First-principles data

Q: What does r²SCAN ΔSCF on r²SCAN+rVV10 geometries give for a surface Ru atom (bonded to H, 6 Al and 4 Ru; level with the adsorbate-free surface's top heavy atom; one of 2 alike) beside reacted SiH4 (split into SiH2 (on Ru) and 2 × H (on Ru)) on clean (110) surface of RuAl (areal coverage of 1.00 per square nanometer) (remark: its lab check passed, but had no case like this; other products may be lower)?
A: The Ru 3d5/2 core-level shift with respect to the substrate line is -0.01 eV, the Ru 3d5/2 BE shift from the substrate line (initial-state part only) is 0.12 eV and the core-hole screening contribution to the Ru 3d5/2 BE shift relative to the substrate signal is -0.13 eV.

Q: What does TASK give for near-interfacial V_O in an amorphous HfO2/InGa3Zn2O8 bilayer, both layers amorphous (site in the amorphous InGa3Zn2O8 film, 1.4 Å off interface 1, bonds to 2 gallium and 1 hafnium) (remark: one site in one model; includes a wider rearrangement of the stack; not converged with the cell's size; a lower structure may be missing; the same calculation in HSE06 missed its lab check)?
A: The effective correlation energy U for defect charge q = +1 is -1.86 eV.

Task: estimate the rev-vdW-DF2 result for c-C(CHCH2)CCHCHCH/Ru(10-15).
Answer: net Bader charge of the adsorbate -0.87 e, adsorption-induced work function shift Δφ for a surface area of 1.35 nm² per adsorbate -0.53 eV and highest harmonic vibrational frequency of the adsorbate 3080 1/cm

Q: What does HSE06 on r²SCAN geometries give for a Ga atom (neighbours O at 1.83, 1.85 and 1.90 Å; nearest metal Zn at 2.87 Å; 1.69 Å from the defect) with the most spin in its sphere at an O vacancy (charge +1; the missing O was bonded to 1 In, 1 Ga and 1 Zn; nearest metals Ga at 1.7 Å, Zn at 1.9 Å, In at 2.3 Å, Ga at 2.8 Å and Ga at 3.3 Å) in amorphous InGaZnO4 of low density (5.53 g/cm³) (remark: a learned potential made the glass; this form is never the stable one in HSE06)?
A: The l = 0 component of the spin population in the atom's PAW augmentation sphere is 0.086 electrons, the p-electron spin moment of the atom within its PAW sphere is 0.101 electrons and the d spin density integrated over the atom's PAW sphere is 0.012 electrons.

Q: What does r²SCAN with spin–orbit coupling give for LiPt7 in Fm-3m (remark: not checked against measurements)?
A: The ballistic-limit conductance per cross-sectional area, current crossing the (001) plane is 1.18 ×10¹⁵ S/m², the ballistic-limit conductance per cross-sectional area, current crossing the (110) plane is 1.20 ×10¹⁵ S/m², the ballistic-limit conductance per cross-sectional area, current crossing the (111) plane is 1.15 ×10¹⁵ S/m² and the orientation-averaged ballistic conductance per unit area is 1.19 ×10¹⁵ S/m².

Task: estimate the harmonic transition-state theory on RPBE//rev-vdW-DF2 result for the surface reaction CH3CHCHCH2_ads → CH2CHCHCH2_ads + H_ads on single-crystal Ir(111).
Answer: 200 °C forward rate constant, log10(k/s⁻¹) 5.4, 300 °C forward rate constant, log10(k/s⁻¹) 6.6, 400 °C forward rate constant, log10(k/s⁻¹) 7.5 and log10 of the site-normalized backward rate constant in s⁻¹ at unit coverages, 300 °C 6.4

Task: estimate the HSE06 result for ZrO2 (polar orthorhombic, Pca2_1) co-doped with La on 12.5% and Ce on 6.25% of cation sites, with charge-compensating vacancies on 3.12% of the O sublattice (stress-free, one Zr26La4Ce2O62 SQS, monodomain, 1 = long axis, 3 = polarization direction with fluorite as the nonpolar reference) (remark: not checked against measurements; the polar phase is strongly distorted).
Answer: piezoelectric coefficient d33 -1.0 pm/V, piezoelectric coefficient d31 -2.0 pm/V, piezoelectric coefficient d32 -1.5 pm/V, piezoelectric coefficient d15 2.1 pm/V, piezoelectric coefficient d24 6.9 pm/V and effective piezoelectric coefficient d33,f of a clamped film along c -2.09 pm/V

Task: estimate the HSE06-D3//r²SCAN+rVV10 result for atomic O adsorbed on α-quartz SiO2(0001) with 9.7 F per nm² (surface concentration 0.70E14 cm-2) (remark: not checked against measurements; a bond of the surface opens).
Answer: adsorbate binding energy Eb (more negative = stronger binding) -0.81 eV and energy of adsorption from half an isolated O2 molecule 1.90 eV

Task: estimate the r²SCAN+rVV10 result for one Ir adatom on free-standing monolayer h-BN carrying a single Stone-Wales defect (adsorption site on approach from below) (remark: this method missed its lab check; the atom heals the defect).
Answer: out-of-plane position relative to the sheet center plane -1.70 angstrom

Task: estimate the r²SCAN+rVV10 result for the band of the antisymmetric C-H stretch of CH3 bonded to C (6 modes per cell) at the reacting site after the step O-H* + Hf(NEtMe)4 → O-Hf(NEtMe)3* + HNEtMe on 2×1-reconstructed (100) face of germanium with each row consisting of identically oriented OH–Ge–Ge–H dimers (lateral cell size 1.3 nm²) (remark: the product may have lower forms).
Answer: mean bond length ⟨r⟩ of the stretching bonds 1.094 angstrom and axial component of the bond's Cartesian interatomic force constant 29.6 eV/Å²

Q: What does PBEsol ΔSCF on r²SCAN+rVV10 geometries give for a surface Si atom (bonded to 3 C; 0.3 Å below the surface's top heavy atom; one of 8 alike) of bare 4H-SiC(11-20)?
A: The Si 2p3/2 binding energy (referenced to the vacuum level, calibrated to one measured line) is 105.33 eV and the Si 2p3/2 core-level shift with respect to the substrate line is -0.23 eV.

Q: What does r²SCAN ΔSCF on r²SCAN+rVV10 geometries give for a C atom (bonded to H, N and C, and to Si of the surface) of intact adsorbed pyrrole on bare C54-phase TiSi2(001) (areal coverage of 0.64 per square nanometer) (remark: not checked against measurements; the thin slab distorts; the surface is metastable, as it has a lower form)?
A: The core-level C 1s binding-energy shift (relative to C bonded to H, N and C in gaseous pyrrole, after adding the adsorbate-free surface's work function) is -1.82 eV, the initial-state part of the C 1s shift (relative to C bonded to H, N and C in gaseous pyrrole, after adding the adsorbate-free surface's work function) is 0.84 eV and the final-state (screening) part of the C 1s shift (relative to C bonded to H, N and C in gaseous pyrrole, after adding the adsorbate-free surface's work function) is -2.66 eV.